| Compound | Symmetry | Functional | Result |
|---|---|---|---|
| C1 Cu1 Ir1 Y2 | P4/mmm | r2SCAN | elastic constant (C11) 220 GPa; elastic constant (C12) 37.3 GPa; elastic constant (C13) 49.8 GPa; elastic constant (C33) 472 GPa; elastic constant (C44) 38.3 GPa; elastic constant (C66) 40.9 GPa |
| Eu2(C2O4)(HPO3)2·4H2O | P-1 | r2SCAN | elastic constant (C11) 104 GPa; elastic constant (C12) 24.4 GPa; elastic constant (C13) 25.4 GPa; elastic constant (C22) 110 GPa; elastic constant (C23) 27.1 GPa; elastic constant (C33) 62.1 GPa |
| Fe2 O5 Pd1 | C2/c | r2SCAN+U | elastic constant (C11) 277 GPa; elastic constant (C12) 155 GPa; elastic constant (C13) 154 GPa; elastic constant (C22) 337 GPa; elastic constant (C23) 126 GPa; elastic constant (C33) 310 GPa |
| Ag2 Co1 La6 Ni1 | R-3 | r2SCAN | elastic constant (C15) -1.1 GPa |
| C4H4CdN6S4 | C2/c | r2SCAN+rVV10 | elastic constant (C11) 26.2 GPa; elastic constant (C12) 12.9 GPa; elastic constant (C13) 16.2 GPa; elastic constant (C22) 45.3 GPa; elastic constant (C23) 19.5 GPa; elastic constant (C33) 27.8 GPa |
| Pd4 Pt3 Zr2 | C2/m | r2SCAN | elastic constant (C46) 8.8 GPa |
| C10H5F3N4S | P-1 | r2SCAN+rVV10 | elastic constant (C44) 3.9 GPa; elastic constant (C55) 13.2 GPa; elastic constant (C66) 8.9 GPa; elastic constant (C14) -0.6 GPa; elastic constant (C15) 1.7 GPa; elastic constant (C16) -7.3 GPa |
| C9H17NO4 | P2_1 | r2SCAN+rVV10 | elastic constant (C11) 19.8 GPa; elastic constant (C12) 7.1 GPa; elastic constant (C13) 11.1 GPa; elastic constant (C22) 24.6 GPa; elastic constant (C23) 12.1 GPa; elastic constant (C33) 19.3 GPa |
| ZrRhPdAu | Pmmm | r2SCAN | elastic constant (C44) 105 GPa; elastic constant (C55) 104 GPa; elastic constant (C66) 114 GPa |
| Al1 Ga1 Se3 | Cmc2_1 | r2SCAN+rVV10 | elastic constant (C11) 116 GPa; elastic constant (C12) 17.9 GPa; elastic constant (C13) 30.2 GPa; elastic constant (C22) 39.9 GPa; elastic constant (C23) 6.9 GPa; elastic constant (C33) 150 GPa |
| Cr1 O12 Te1 W2 | P1 | r2SCAN | elastic constant (C11) 129 GPa; elastic constant (C12) 42.0 GPa; elastic constant (C13) -11.1 GPa; elastic constant (C22) 192 GPa; elastic constant (C23) 34.9 GPa; elastic constant (C33) 200 GPa |
| F6 K1 Rb2 Sc1 | P2_1/c | r2SCAN | elastic constant (C44) 13.5 GPa; elastic constant (C55) 12.0 GPa; elastic constant (C66) 21.0 GPa; elastic constant (C15) -1.5 GPa; elastic constant (C25) 1.4 GPa; elastic constant (C35) -1.4 GPa |